First-principles data

At the r2SCAN level, orthorhombic Zr₂TiCrN₄ in Imma shows a ΔH_f of -1.61 eV per atom.